DFT results

hafnium(IV) oxide (space group P4₂/nmc), uniaxially strained by +1.5% along [001] by HSE06 hybrid DFT -> cell parameter a 3.551 Å, unit-cell parameter c 5.229 Å, ρ 10.60 g/cc, mean nearest-neighbour (NN) spacing 2.047 Å, min. O–1NN distance 2.047 Å, longest O–neighbour distance in the first coordination sphere 2.047 Å; vs experiment: unstrained HfO2 (tetragonal, P42/nmc): density 10.01 g/cm³ (high-temperature phase)
CuGa3As2Se2 (space group P-4m2) by DFT-LDA (remark: without LO-TO splitting) -> highest Γ-point phonon frequency 281 cm⁻¹
NiTeSe4 (space group P-1) by rVV10 -> ρ 5.842 g/cc, mean nearest-neighbour (NN) spacing 2.537 Å, cell parameter a 3.796 Å, unit cell dimension b 5.944 Å, unit-cell parameter c 6.751 Å, ⟨d⟩ from the Ni site to its 6 NNs 2.479 Å
Ba3LaO4 (space group C2/m), -4.5% biaxial strain in the (001) plane by GGA-PBEsol -> V/N 18 A^3/atom
HfTi₂WN₄ (space group Pmm2) by r2SCAN meta-GGA -> formation energy from the elements -1.4 eV/atom
Rb₂SeF₄Br₂ (space group I4/mmm) by r2SCAN meta-GGA -> computed minimum direct band gap 2.264 eV
ordered BeCdSe₁.₅S₀.₅ (space group Cm) by AK13 -> average high-frequency dielectric constant 5.323, directionally averaged long-wavelength refractive index 2.307
SrCuGe₃ (space group I4mm) by HSE12s -> computed VBM–CBM gap 0.0 eV